trigonal ZrSnC2 in P3m1 | DFT-PBEsol | bulk modulus 137 GPa